Computed values

We ran HSE06 on C substituting for Ga complexed with C substituting for Ga in GaN (gallium nitride) and found that its net spin moment (charge +3) is 1 μB, its net spin moment (charge +2) is 0 μB, its net spin moment (charge +1) is 1 μB, its net spin moment (charge 0) is 0 μB, its net spin moment (charge -1) is 1 μB and its net spin moment (charge -2) is 0 μB. When C substituting for O complexed with N substituting for O in monoclinic zirconia [P21/c] is calculated with HSE06 (remark: a level of C_O–N_O may be missing), the net spin moment (charge +5) is 0 μB, the net spin moment (charge +3) is 0 μB, the net spin moment (charge +2) is 1 μB, the net spin moment (charge +1) is 0 μB and the net spin moment (charge -3) is 0 μB. When Al substituting for Hf complexed with an interstitial Cu atom in monoclinic hafnium oxide is calculated with HSE06, the net spin moment (charge +3) is 1 μB, the net spin moment (charge +2) is 0 μB, the net spin moment (charge +1) is 1 μB, the net spin moment (charge 0) is 0 μB and the net spin moment (charge -2) is 0 μB. We ran HSE06 on an Al substitutional complexed with a Zn substitutional in Si (silicon) and found that its net spin moment (charge 0) is 1 μB and its net spin moment (charge -1) is 0 μB.